| Formula | Case | Theory | Remark | Result |
|---|---|---|---|---|
| In-Ga-O in the amorphous phase (In:Ga at. ratio 2:1) | O atom (neighbours Ga at 1.86 Å (which has 4 O), In at 2.06 Å (6 O), In at 2.09 Å (6 O)), defect-free, quenched sample 7, 1 eV broadening, energy scale calibrated to ZnO's measured peak | LAK with a full core hole on r2SCAN geometries | not checked against measurements; a learned potential made the glass | σ_peak (O K-edge absorption, 1st of 3 peaks) 0.82 Mb; cross section at the 2nd of 3 maxima in the O K-edge NEXAFS 0.85 Mb; O K-edge absorption cross section at the 3rd of 3 peaks 0.72 Mb |
| reduced-density amorphous InGaZnO₄ (ρ = 4.75 g cm⁻³) | O atom (neighbours Ga at 1.88 Å (which has 4 O), In at 2.03 Å (5 O), In at 2.11 Å (3 O); 3.15 Å from the defect) at an O vacancy (charge 0; the missing O was bonded to 1 In and 2 Ga; nearest metals In at 1.6 Å, Ga at 1.6 Å, Ga at 2.5 Å, Ga at 3.3 Å and Ga at 3.6 Å), 1 eV broadening, energy scale calibrated to ZnO's measured peak | LAK with a full core hole on r2SCAN geometries | not checked against measurements; a learned potential made the glass; includes a lasting rearrangement of the glass | σ_peak (O K-edge absorption, 1st of 4 peaks) 0.92 Mb; cross section at the 2nd of 4 maxima in the O K-edge NEXAFS 0.99 Mb; O K-edge absorption cross section at the 3rd of 4 peaks 0.48 Mb; O K-edge XAS peak cross-section (peak 4 of 4) 0.45 Mb |
| amorphous Ga-Zn oxide (Ga:Zn = 1:1) | O atom (of a hydroxyl; neighbours Ga at 1.90 Å (which has 5 O), Zn at 2.02 Å (4 O); H at 0.973 Å; 0.97 Å from the defect) at interstitial H (charge +1; as a hydroxyl; nearest metals Ga at 2.4 Å, Ga at 2.4 Å, Zn at 2.5 Å, Zn at 2.6 Å and Zn at 2.9 Å), 1 eV broadening, energy scale calibrated to ZnO's measured peak | r2SCAN with half a core hole | not checked against measurements; a learned potential made the glass | σ_peak (O K-edge absorption, 1st of 3 peaks) 0.95 Mb; cross section at the 2nd of 3 maxima in the O K-edge NEXAFS 1.05 Mb; O K-edge absorption cross section at the 3rd of 3 peaks 1.05 Mb |
| amorphous Ga-Zn oxide (Ga:Zn = 1:5) | O atom (neighbours Ga at 1.81 Å (which has 4 O), Zn at 1.99 Å (4 O), Zn at 2.00 Å (4 O), Zn at 2.20 Å (5 O)), defect-free, quenched sample 1, 1 eV broadening, energy scale calibrated to ZnO's measured peak | r2SCAN with a full core hole | not checked against measurements; a learned potential made the glass | σ_peak (O K-edge absorption, 1st of 2 peaks) 1.11 Mb; cross section at the 2nd of 2 maxima in the O K-edge NEXAFS 0.34 Mb |
| amorphous mixed oxide of indium, gallium and zinc in the atomic proportions 4:1:1 | O atom (neighbours Ga at 1.82 Å (which has 4 O), In at 2.10 Å (4 O), In at 2.14 Å (5 O); 2.39 Å from the defect) at an O vacancy (charge 0; the missing O was bonded to 2 In and 1 Ga; nearest metals Ga at 1.6 Å, In at 1.8 Å, In at 2.5 Å, In at 3.3 Å and In at 3.5 Å), 1 eV broadening, energy scale calibrated to ZnO's measured peak | r2SCAN with half a core hole | not checked against measurements; a learned potential made the glass | σ_peak (O K-edge absorption, 1st of 2 peaks) 1.19 Mb; cross section at the 2nd of 2 maxima in the O K-edge NEXAFS 0.49 Mb |
| amorphous mixed oxide of indium, gallium and zinc in the atomic proportions 3:2:1 | O atom (neighbours Ga at 1.86 Å (which has 5 O), In at 2.10 Å (6 O), In at 2.12 Å (6 O)), defect-free, quenched sample 7, 1 eV broadening, energy scale calibrated to ZnO's measured peak | r2SCAN with half a core hole | not checked against measurements; a learned potential made the glass | σ_peak (O K-edge absorption, 1st of 3 peaks) 0.76 Mb; cross section at the 2nd of 3 maxima in the O K-edge NEXAFS 1.10 Mb; O K-edge absorption cross section at the 3rd of 3 peaks 0.86 Mb |
| In-Ga-O in the amorphous phase (In:Ga at. ratio 1:2) | O atom (neighbours Ga at 1.90 Å (which has 5 O), In at 2.04 Å (6 O), In at 2.07 Å (5 O); 3.62 Å from the defect) at an O vacancy (charge 0; the missing O was bonded to 1 In and 2 Ga; nearest metals Ga at 1.4 Å, Ga at 2.0 Å, In at 2.1 Å, Ga at 3.4 Å and Ga at 3.4 Å), 1 eV broadening, energy scale calibrated to ZnO's measured peak | r2SCAN with half a core hole | not checked against measurements; a learned potential made the glass | σ_peak (O K-edge absorption, 1st of 2 peaks) 0.72 Mb; cross section at the 2nd of 2 maxima in the O K-edge NEXAFS 1.21 Mb |
| In-Zn-O in the amorphous phase (In:Zn at. ratio 1:1) | O atom (neighbours Zn at 1.93 Å (which has 4 O), Zn at 1.95 Å (4 O), Zn at 2.17 Å (4 O), In at 2.20 Å (5 O); 2.61 Å from the defect) at an O vacancy (charge +2; the missing O was bonded to 1 In and 3 Zn; nearest metals In at 1.9 Å, Zn at 2.2 Å, Zn at 2.6 Å, Zn at 3.0 Å and Zn at 3.3 Å), 1 eV broadening, energy scale calibrated to ZnO's measured peak | r2SCAN with a full core hole | not checked against measurements; a learned potential made the glass; includes a lasting rearrangement of the glass | σ_peak (O K-edge absorption, 1st of 4 peaks) 1.17 Mb; cross section at the 2nd of 4 maxima in the O K-edge NEXAFS 0.76 Mb; O K-edge absorption cross section at the 3rd of 4 peaks 0.42 Mb; O K-edge XAS peak cross-section (peak 4 of 4) 0.48 Mb |
| amorphous In-Ga-Zn oxide (In:Ga:Zn = 2:3:1) | O atom (neighbours Zn at 1.92 Å (which has 4 O), Ga at 1.92 Å (4 O), Ga at 1.97 Å (5 O), In at 2.28 Å (6 O)), defect-free, quenched sample 6, 1 eV broadening, energy scale calibrated to ZnO's measured peak | r2SCAN with a full core hole | not checked against measurements; a learned potential made the glass | σ_peak (O K-edge absorption, 1st of 2 peaks) 1.51 Mb; cross section at the 2nd of 2 maxima in the O K-edge NEXAFS 0.60 Mb |
| In-Zn-O in the amorphous phase (In:Zn at. ratio 1:2) | O atom (neighbours Zn at 1.98 Å (which has 4 O), In at 2.06 Å (5 O), In at 2.10 Å (5 O); 2.53 Å from the defect) at an O vacancy (charge 0; the missing O was bonded to 2 In and 2 Zn; nearest metals In at 2.0 Å, Zn at 2.0 Å, Zn at 2.1 Å, In at 2.4 Å and Zn at 3.4 Å), 1 eV broadening, energy scale calibrated to ZnO's measured peak | r2SCAN with half a core hole | not checked against measurements; a learned potential made the glass; it may ionize in a larger cell | σ_peak (O K-edge absorption, 1st of 3 peaks) 1.03 Mb; cross section at the 2nd of 3 maxima in the O K-edge NEXAFS 0.83 Mb; O K-edge absorption cross section at the 3rd of 3 peaks 0.66 Mb |
| amorphous In-Ga-Zn oxide (In:Ga:Zn = 5:1:6) | O atom (neighbours Zn at 1.88 Å (which has 3 O), Zn at 1.95 Å (5 O), Zn at 2.03 Å (4 O), In at 2.18 Å (5 O)), defect-free, quenched sample 5, 1 eV broadening, energy scale calibrated to ZnO's measured peak | r2SCAN with a full core hole | not checked against measurements; a learned potential made the glass | σ_peak (O K-edge absorption, 1st of 5 peaks) 0.63 Mb; cross section at the 2nd of 5 maxima in the O K-edge NEXAFS 0.91 Mb; O K-edge absorption cross section at the 3rd of 5 peaks 0.89 Mb; O K-edge XAS peak cross-section (peak 4 of 5) 0.47 Mb; O K-edge XAS peak cross-section (peak 5 of 5) 0.42 Mb |
| amorphous mixed oxide of indium, gallium and zinc in the atomic proportions 1:3:2 | O atom (neighbours Ga at 1.93 Å (which has 5 O), Ga at 1.94 Å (5 O), Zn at 2.04 Å (5 O), In at 2.16 Å (5 O)), defect-free, quenched sample 7, 1 eV broadening, energy scale calibrated to ZnO's measured peak | r2SCAN with half a core hole | not checked against measurements; a learned potential made the glass | σ_peak (O K-edge absorption, 1st of 3 peaks) 1.14 Mb; cross section at the 2nd of 3 maxima in the O K-edge NEXAFS 0.84 Mb; O K-edge absorption cross section at the 3rd of 3 peaks 0.84 Mb |
| amorphous In-Ga-Zn oxide (In:Ga:Zn = 2:1:3) | O atom (neighbours Zn at 1.91 Å (which has 4 O), Zn at 1.91 Å (4 O), In at 2.02 Å (5 O)), defect-free, quenched sample 5, 1 eV broadening, energy scale calibrated to ZnO's measured peak | LAK with a full core hole on r2SCAN geometries | not checked against measurements; a learned potential made the glass | σ_peak (O K-edge absorption, 1st of 3 peaks) 0.95 Mb; cross section at the 2nd of 3 maxima in the O K-edge NEXAFS 0.86 Mb; O K-edge absorption cross section at the 3rd of 3 peaks 0.46 Mb |
| In-Zn-O in the amorphous phase (In:Zn at. ratio 5:1) | O atom (neighbours In at 2.10 Å (which has 5 O), In at 2.14 Å (5 O), In at 2.20 Å (5 O), In at 2.55 Å (7 O)), defect-free, quenched sample 3, 1 eV broadening, energy scale calibrated to ZnO's measured peak | r2SCAN with a full core hole | not checked against measurements; a learned potential made the glass | σ_peak (O K-edge absorption, 1st of 2 peaks) 1.13 Mb; cross section at the 2nd of 2 maxima in the O K-edge NEXAFS 0.87 Mb |
| amorphous In-Ga oxide (In:Ga = 1:5) | O atom (neighbours Ga at 1.86 Å (which has 4 O), Ga at 1.87 Å (5 O), Ga at 2.09 Å (5 O)), defect-free, quenched sample 3, 1 eV broadening, energy scale calibrated to ZnO's measured peak | r2SCAN with half a core hole | not checked against measurements; a learned potential made the glass | σ_peak (O K-edge absorption, 1st of 2 peaks) 1.26 Mb; cross section at the 2nd of 2 maxima in the O K-edge NEXAFS 1.08 Mb |
| amorphous Ga₂O₃ | O atom (neighbours Ga at 1.81 Å (which has 4 O), Ga at 1.89 Å (5 O), Ga at 1.94 Å (5 O)), defect-free, quenched sample 5, 1 eV broadening, energy scale calibrated to ZnO's measured peak | r2SCAN with half a core hole | not checked against measurements; a learned potential made the glass | σ_peak (O K-edge absorption, 1st of 4 peaks) 0.89 Mb; cross section at the 2nd of 4 maxima in the O K-edge NEXAFS 0.91 Mb; O K-edge absorption cross section at the 3rd of 4 peaks 0.86 Mb; O K-edge XAS peak cross-section (peak 4 of 4) 0.55 Mb |
| In-Ga-O in the amorphous phase (In:Ga at. ratio 1:1) | O atom (neighbours Ga at 1.87 Å (which has 5 O), Ga at 1.91 Å (5 O), In at 2.25 Å (6 O)), defect-free, quenched sample 6, 1 eV broadening, energy scale calibrated to ZnO's measured peak | r2SCAN with half a core hole | not checked against measurements; a learned potential made the glass | σ_peak (O K-edge absorption, 1st of 3 peaks) 0.84 Mb; cross section at the 2nd of 3 maxima in the O K-edge NEXAFS 0.96 Mb; O K-edge absorption cross section at the 3rd of 3 peaks 1.13 Mb |
| In-Zn-O in the amorphous phase (In:Zn at. ratio 2:1) | O atom (of a hydroxyl; neighbours In at 2.18 Å (which has 5 O), In at 2.30 Å (6 O), In at 2.63 Å (6 O); H at 0.978 Å; 0.98 Å from the defect) at interstitial H (charge +1; as a hydroxyl; nearest metals Zn at 2.7 Å, In at 2.7 Å, In at 2.9 Å, Zn at 3.0 Å and In at 3.2 Å), 1 eV broadening, energy scale calibrated to ZnO's measured peak | r2SCAN with a full core hole | not checked against measurements; a learned potential made the glass | σ_peak (O K-edge absorption, 1st of 2 peaks) 1.25 Mb; cross section at the 2nd of 2 maxima in the O K-edge NEXAFS 1.01 Mb |
| amorphous mixed oxide of indium, gallium and zinc in the atomic proportions 10:1:1 | O atom (of a hydroxyl; neighbours In at 2.15 Å (which has 5 O), In at 2.16 Å (5 O), In at 2.33 Å (6 O); H at 0.968 Å; 0.97 Å from the defect) at interstitial H (charge +1; as a hydroxyl; nearest metals In at 2.7 Å, In at 2.7 Å, In at 2.9 Å, Zn at 3.1 Å and In at 3.1 Å), 1 eV broadening, energy scale calibrated to ZnO's measured peak | r2SCAN with half a core hole | not checked against measurements; a learned potential made the glass | σ_peak (O K-edge absorption, 1st of 3 peaks) 1.19 Mb; cross section at the 2nd of 3 maxima in the O K-edge NEXAFS 0.92 Mb; O K-edge absorption cross section at the 3rd of 3 peaks 0.90 Mb |
| amorphous mixed oxide of indium, gallium and zinc in the atomic proportions 1:1:2 | O atom (neighbours Zn at 1.92 Å (which has 4 O), Zn at 1.95 Å (4 O), In at 2.02 Å (5 O)), defect-free, quenched sample 5, 1 eV broadening, energy scale calibrated to ZnO's measured peak | r2SCAN with half a core hole | not checked against measurements; a learned potential made the glass | σ_peak (O K-edge absorption, 1st of 4 peaks) 0.73 Mb; cross section at the 2nd of 4 maxima in the O K-edge NEXAFS 0.72 Mb; O K-edge absorption cross section at the 3rd of 4 peaks 0.91 Mb; O K-edge XAS peak cross-section (peak 4 of 4) 0.57 Mb |
| In-Zn-O in the amorphous phase (In:Zn at. ratio 1:5) | O atom (of a hydroxyl; neighbours Zn at 2.04 Å (which has 4 O), Zn at 2.13 Å (4 O), Zn at 2.17 Å (5 O); H at 0.975 Å; 0.97 Å from the defect) at interstitial H (charge +1; as a hydroxyl; nearest metals Zn at 2.4 Å, Zn at 2.4 Å, Zn at 2.5 Å, Zn at 2.8 Å and Zn at 2.8 Å), 1 eV broadening, energy scale calibrated to ZnO's measured peak | r2SCAN with half a core hole | not checked against measurements; a learned potential made the glass | σ_peak (O K-edge absorption, 1st of 2 peaks) 1.21 Mb; cross section at the 2nd of 2 maxima in the O K-edge NEXAFS 1.33 Mb |
| amorphous mixed oxide of indium, gallium and zinc in the atomic proportions 1:3:6 | O atom (neighbours Ga at 1.83 Å (which has 4 O), Zn at 1.92 Å (4 O), Zn at 1.93 Å (4 O)), defect-free, quenched sample 8, 1 eV broadening, energy scale calibrated to ZnO's measured peak | LAK with a full core hole on r2SCAN geometries | not checked against measurements; a learned potential made the glass | σ_peak (O K-edge absorption, 1st of 3 peaks) 1.12 Mb; cross section at the 2nd of 3 maxima in the O K-edge NEXAFS 0.89 Mb; O K-edge absorption cross section at the 3rd of 3 peaks 0.40 Mb |
| amorphous Ga-Zn oxide (Ga:Zn = 1:2) | O atom (neighbours Ga at 1.86 Å (which has 4 O), Zn at 1.93 Å (4 O), Zn at 1.95 Å (4 O)), defect-free, quenched sample 4, 1 eV broadening, energy scale calibrated to ZnO's measured peak | LAK with a full core hole on r2SCAN geometries | not checked against measurements; a learned potential made the glass | σ_peak (O K-edge absorption, 1st of 4 peaks) 1.04 Mb; cross section at the 2nd of 4 maxima in the O K-edge NEXAFS 1.03 Mb; O K-edge absorption cross section at the 3rd of 4 peaks 0.81 Mb; O K-edge XAS peak cross-section (peak 4 of 4) 0.39 Mb |
| Ga-Zn-O in the amorphous phase (Ga:Zn at. ratio 5:1) | O atom (neighbours Ga at 1.86 Å (which has 4 O), Ga at 1.89 Å (5 O), Zn at 2.04 Å (4 O)), defect-free, quenched sample 2, 1 eV broadening, energy scale calibrated to ZnO's measured peak | LAK with a full core hole on r2SCAN geometries | not checked against measurements; a learned potential made the glass | σ_peak (O K-edge absorption, 1st of 2 peaks) 1.20 Mb; cross section at the 2nd of 2 maxima in the O K-edge NEXAFS 0.57 Mb |
| amorphous mixed oxide of indium, gallium and zinc in the atomic proportions 1:4:1 | O atom (neighbours Ga at 1.85 Å (which has 4 O), Ga at 2.01 Å (5 O), In at 2.04 Å (6 O)), defect-free, quenched sample 7, 1 eV broadening, energy scale calibrated to ZnO's measured peak | LAK with a full core hole on r2SCAN geometries | not checked against measurements; a learned potential made the glass | σ_peak (O K-edge absorption, 1st of 2 peaks) 0.92 Mb; cross section at the 2nd of 2 maxima in the O K-edge NEXAFS 0.85 Mb |
| In-Zn-O in the amorphous phase (In:Zn at. ratio 1:3) | O atom (neighbours Zn at 1.95 Å (which has 4 O), In at 2.09 Å (5 O), In at 2.16 Å (6 O), In at 2.32 Å (6 O)), defect-free, quenched sample 7, 1 eV broadening, energy scale calibrated to ZnO's measured peak | LAK with a full core hole on r2SCAN geometries | not checked against measurements; a learned potential made the glass | σ_peak (O K-edge absorption, 1st of 3 peaks) 0.79 Mb; cross section at the 2nd of 3 maxima in the O K-edge NEXAFS 0.70 Mb; O K-edge absorption cross section at the 3rd of 3 peaks 0.80 Mb |
| amorphous mixed oxide of indium, gallium and zinc in the atomic proportions 1:2:1 | O atom (neighbours Ga at 1.85 Å (which has 4 O), Ga at 1.87 Å (4 O), Zn at 1.94 Å (3 O); 2.62 Å from the defect) at an O vacancy (charge 0; the missing O was bonded to 2 In, 1 Ga and 1 Zn; nearest metals Zn at 1.7 Å, In at 2.1 Å, In at 2.1 Å, Ga at 2.5 Å and In at 3.3 Å), 1 eV broadening, energy scale calibrated to ZnO's measured peak | r2SCAN with half a core hole | not checked against measurements; a learned potential made the glass | σ_peak (O K-edge absorption, 1st of 4 peaks) 0.90 Mb; cross section at the 2nd of 4 maxima in the O K-edge NEXAFS 1.26 Mb; O K-edge absorption cross section at the 3rd of 4 peaks 0.46 Mb; O K-edge XAS peak cross-section (peak 4 of 4) 0.50 Mb |
| amorphous Ga-Zn oxide (Ga:Zn = 2:1) | O atom (neighbours Ga at 1.86 Å (which has 4 O), Zn at 2.03 Å (4 O), Zn at 2.05 Å (4 O), Zn at 2.11 Å (5 O)), defect-free, quenched sample 5, 1 eV broadening, energy scale calibrated to ZnO's measured peak | r2SCAN with half a core hole | not checked against measurements; a learned potential made the glass | σ_peak (O K-edge absorption, 1st of 2 peaks) 1.42 Mb; cross section at the 2nd of 2 maxima in the O K-edge NEXAFS 0.90 Mb |
| amorphous mixed oxide of indium, gallium and zinc in the atomic proportions 3:1:1 | O atom (of a hydroxyl; neighbours Ga at 1.92 Å (which has 6 O), Zn at 2.03 Å (5 O), In at 2.59 Å (6 O); H at 0.984 Å; 0.98 Å from the defect) at interstitial H (charge +1; as a hydroxyl; nearest metals Ga at 2.4 Å, Zn at 2.4 Å, Zn at 2.7 Å, In at 3.0 Å and In at 3.2 Å), 1 eV broadening, energy scale calibrated to ZnO's measured peak | r2SCAN with a full core hole | not checked against measurements; a learned potential made the glass | σ_peak (O K-edge absorption, 1st of 2 peaks) 1.40 Mb; cross section at the 2nd of 2 maxima in the O K-edge NEXAFS 0.94 Mb |
| amorphous In₂O₃ | O atom (neighbours In at 2.07 Å (which has 5 O), In at 2.08 Å (5 O), In at 2.11 Å (4 O)), defect-free, quenched sample 7, 1 eV broadening, energy scale calibrated to ZnO's measured peak | r2SCAN with half a core hole | not checked against measurements; a learned potential made the glass | σ_peak (O K-edge absorption, 1st of 4 peaks) 1.19 Mb; cross section at the 2nd of 4 maxima in the O K-edge NEXAFS 0.92 Mb; O K-edge absorption cross section at the 3rd of 4 peaks 0.57 Mb; O K-edge XAS peak cross-section (peak 4 of 4) 0.60 Mb |
| amorphous mixed oxide of indium, gallium and zinc in the atomic proportions 2:1:1 | O atom (neighbours Ga at 1.89 Å (which has 5 O), In at 2.14 Å (6 O), In at 2.18 Å (6 O), In at 2.48 Å (6 O)), defect-free, quenched sample 8, 1 eV broadening, energy scale calibrated to ZnO's measured peak | r2SCAN with a full core hole | not checked against measurements; a learned potential made the glass | σ_peak (O K-edge absorption, 1st of 3 peaks) 1.07 Mb; cross section at the 2nd of 3 maxima in the O K-edge NEXAFS 0.81 Mb; O K-edge absorption cross section at the 3rd of 3 peaks 0.86 Mb |
| amorphous mixed oxide of indium, gallium and zinc in the atomic proportions 2:2:1 | O atom (neighbours Ga at 1.85 Å (which has 4 O), Ga at 1.99 Å (6 O), In at 2.07 Å (6 O)), defect-free, quenched sample 7, rearranged to a lower form, 1 eV broadening, energy scale calibrated to ZnO's measured peak | r2SCAN with a full core hole | not checked against measurements; a learned potential made the glass | σ_peak (O K-edge absorption, 1st of 4 peaks) 1.01 Mb; cross section at the 2nd of 4 maxima in the O K-edge NEXAFS 0.77 Mb; O K-edge absorption cross section at the 3rd of 4 peaks 0.65 Mb; O K-edge XAS peak cross-section (peak 4 of 4) 0.38 Mb |